- TaO2I (Cmcm): r2SCAN+rVV10 cell volume per atom 19.0 Å3/atom
- monoclinic Bi2Pd3S2 (C2/m, No. 12): r2SCAN, from the Fermi surface average plasma frequency ωp 3.58 eV
- cubic MnRu2Sb (Fm-3m, No. 225): r2SCAN cell volume per atom 15.0 Å3/atom
- orthorhombic SnScCuS3 (Cmc2_1, No. 36): r2SCAN electronic dielectric constant 10.08, lowest Γ-point optical vibrational wavenumber 24 cm-1, highest optical phonon frequency for q → 0 including the nonanalytic term 337 cm-1
- trigonal cesium silver bismuth chloride (Cs2AgBiCl6) (P-3m1, No. 164): r2SCAN+rVV10 calculated density 4.32 g/cm^3, formation energy ΔEcp relative to the most competing phases 25 meV/atom, cohesive energy 3.14 eV per atom
- cubic NbPaK2O6 (Fm-3m, No. 225): r2SCAN+rVV10 calculated density 5.72 g/cm^3, formation energy ΔEcp relative to the most competing phases 9 meV/atom, cohesive energy 6.33 eV per atom
- CsLiHfZrS5 (Cm): r2SCAN+rVV10 static dielectric constant 15.5
- tetragonal Ni2BaS2 (I4/mmm, No. 139): r2SCAN, from the optical spectrum ħω_p (Drude) 1.21 eV
- LiTh3AsO5 (P4/nmm): r2SCAN theoretical band gap 0.93 eV
- HoTaO4 (P2/c): G0W0 from r2SCAN (remark: 4f levels left out) Eg,dir − Eg (G0W0 on r2SCAN) 0.43 eV
- cubic CuSb2 (Pa-3, No. 205): r2SCAN calculated density 7.62 g/cm^3, formation energy ΔEcp relative to the most competing phases 103 meV/atom, cohesive energy 2.89 eV per atom, D(EF) 0.42 per eV per atom
- Na2SbAsS4 (P21): r2SCAN+rVV10 calculated density 3.37 g/cm^3, formation energy ΔEcp relative to the most competing phases 13 meV/atom, cohesive energy 3.31 eV per atom
- trigonal WAlBiO6 (P3, No. 143): the Bethe-Salpeter equation (on r2SCAN's bands) S1 exciton binding energy (BSE) 0.365 eV, energy of the first bright exciton relative to the lowest singlet exciton 126 meV, total oscillator strength of the first bright excitonic transition 0.97 per nm³, polarization-maximized oscillator strength of the lowest bright excitonic transition 1.5 per nm³, exciton singlet–triplet splitting 58.1 meV
- orthorhombic antimony sulfochloride (SbSCl) (Pnma, No. 62): derived from a calculation of effective masses (r2SCAN on HSE06+D3's structure, without spin-orbit coupling) limited electron density-of-states effective mass (r2SCAN) 1.21 m_0
- tetragonal SnZr3O8 (I-42m, No. 121): r2SCAN calculated density 6.32 g/cm^3, cohesive energy 6.81 eV per atom
- K2TeSe2 (Cmc21): r2SCAN, of the electrons alone, at long wavelengths refractive index anisotropy (Δn) 1.295, refraction index 2.767
- Na3Mg (Pm-3m): PBEsol ω_log 11.3 meV, λep⟨(ħω)²⟩ 52 meV²
- orthorhombic Zn3Li2NaP3 (Imm2, No. 44): r2SCAN+rVV10 lowest Γ-point optical vibrational wavenumber 81 cm-1, highest optical phonon frequency for q → 0 including the nonanalytic term 410 cm-1, average polar-mode frequency ⟨ω⟩ 187 cm-1
- orthorhombic TcReHf (Imma, No. 74): r2SCAN calculated density 15.14 g/cm^3, cohesive energy 7.10 eV per atom, D(EF) 1.009 per eV per atom
- Sm4O4Se3 (Amm2): r2SCAN (remark: 4f moments left out) magnetization M 0.00 μB per atom
- tetragonal Mo2BaN4 (I422, No. 97): r2SCAN cell volume per atom 19.0 Å3/atom
- PbI (P-3m1): rev-vdW-DF2 magnetization M 0.00 μB per atom
- rhombohedral Al2SbAs (R3m, No. 160): HSE06 theoretical Eg (direct) 1.13 eV, bandgap calculated with spin–orbit coupling (SOC) 0.91 eV
- chalcopyrite zinc silicon arsenide: r2SCAN with spin-orbit coupling CB-edge spin splitting Δc from r2SCAN 0.000 meV, αR (CBM, r2SCAN) 0.04 eV Å, valley splitting at the valence band maximum (r2SCAN) 0.000 meV